First-principles data

| Crystal | Case | Method | Remark | Core-level In 3d binding-energy shift (relative to its element's mean in the defect-free film) [eV] |
|---|---|---|---|---|
| amorphous 3:2:1 indium-gallium-zinc oxide | In atom (neighbours O at 2.06, 2.17, 2.22, 2.24 and 2.40 Å; H at 1.80 Å; nearest metal Ga at 3.20 Å; 1.8 Å from the defect) at an O vacancy holding one H (charge +1; as H on metal; the missing O was bonded to 2 In and 2 Ga; nearest metals In at 2.0 Å, Ga at 2.3 Å, In at 2.3 Å, Ga at 2.4 Å and In at 2.9 Å) | HSE06 ΔSCF on r2SCAN geometries | not checked against measurements; a learned potential made the glass; without the cell's charged background, about 0.2 eV higher per unit of positive charge | -0.03 |
| amorphous 1:4:1 indium-gallium-zinc oxide | In atom (neighbours O at 2.03, 2.07, 2.12, 2.15 and 2.26 Å; nearest metal Ga at 2.97 Å), defect-free, quenched sample 1 | r2SCAN ΔSCF | not checked against measurements; a learned potential made the glass | 0.01 |
| amorphous indium gallium oxide with an atomic In:Ga ratio of 3:1 | In atom (with a share of the trapped electrons; neighbours O at 2.07, 2.22, 2.23 and 2.34 Å; H at 1.70 Å; nearest metal Ga at 2.88 Å; 1.7 Å from the defect) at an O vacancy holding one H (charge -1; as H on metal; the missing O was bonded to 4 In; nearest metals Ga at 1.6 Å, In at 2.2 Å, In at 2.3 Å, In at 2.6 Å and In at 3.7 Å) | r2SCAN ΔSCF | not checked against measurements; a learned potential made the glass; it may ionize in a larger cell; metals trap two of the electrons, and in HSE06 such forms are almost never as stable as charge +1; without the cell's charged background, about 0.2 eV higher per unit of positive charge | 0.25 |
| a-InGaZnO$_4$ obtained at a quenching rate of 3 K ps⁻¹ | In atom (with a share of the trapped electrons; neighbours O at 2.05, 2.20 and 2.29 Å; H at 1.79 Å; nearest metal In at 2.85 Å; 1.79 Å from the defect) at an O vacancy holding one H (charge -1; as H on metal; the missing O was bonded to 3 In; nearest metals In at 1.9 Å, In at 1.9 Å, In at 2.0 Å, Zn at 2.9 Å and Ga at 3.5 Å) | r2SCAN ΔSCF | not checked against measurements; a learned potential made the glass; metals trap two of the electrons, and in HSE06 such forms are almost never as stable as charge +1; includes a lasting rearrangement of the glass; without the cell's charged background, about 0.2 eV higher per unit of positive charge | -0.26 |